When the V_O–Ti_Hf pair in monoclinic HfO2 (oxygen site having 4 hafnium neighbours, mean distance 2.20 Å, excess of spin-up over spin-down worth 1 μB at charge -1 and 2 μB at charge -2) is calculated with r²SCAN (remark: from an extrapolated curve; such barriers missed their lab check, and real ones can be far lower), the Marcus capture barrier (electron capture at charge -1) is 0.06 eV.